Calculated properties

Ga2MoWO8F2 (P-4m2), +1.6% uniaxial strain along [100], other dimensions held
functional: PBEsol
calculated minimum direct energy gap: 3.180 eV

MgHg2S3 (Cc), +3.6% uniaxial strain along [010]
functional: MACE-MPA-0 (machine-learned potential)
lowest zone-centre optic mode frequency (negative when imaginary): 26.56 cm^-1

RuNi₃Si₈ (Pm-3m)
functional: WC
remark: doubtful: it includes the strain energy of another functional's geometry
heat of formation: -0.43 eV/atom

VMo₂N₃ (R32)
functional: LAK
DOS within ~0.2 eV of EF: 0.543 states/eV per atom